compound, symmetry, system, theory, remark, average DOS within approximately ±0.2 eV of the Fermi level [states/eV per atom]
Sr2PdPtAu2Al4, "Amm2, #38", on the lattice of Ca2PdPtAu2Al4, mTASK, -, 0.413
Y2Ni4AlSi3, P-4m2, +0.8% biaxial strain in the (001) plane, DFT (PBEsol), doubtful, 0.533